Computed values

## intermetallic TaAu (Cmme), at a pressure of 20 GPa
r2SCAN+SOC results
density of states within about 0.2 eV of the Fermi level: 0.629 states/eV per atom
mean Fermi velocity: 5.178 10⁵ m/s

## V₂SiMoC₄ (P3m1), ε_biax = -1.5% in the (0001) plane, all other strains zero
SCAN+rVV10 results
density of states within about 0.2 eV of the Fermi level: 0.422 states/eV per atom
energy relative to the unstrained cell: 8.222 meV/atom
mean in-plane stress, positive in tension: -7.798 GPa

## RbLiO6 (C2/m)
DFT (LDA) results
density of states within about 0.2 eV of the Fermi level: 1.355 states/eV per atom

## intermetallic Lu₂RuNi₃ (R3̄m), (101̄0) plane strained biaxially by -2.4%
rev-vdW-DF2 results
density of states within about 0.2 eV of the Fermi level: 0.925 states/eV per atom